Simulation summary

monoclinic HfO₂ in P2₁/c, No. 14, pair made of Ta at the Hf position and La at the Hf position / hybrid DFT (HSE06) (remark: the host may rearrange around La_Hf–Ta_Hf(+2)) / total magnetic moment in charge state +2 2 μB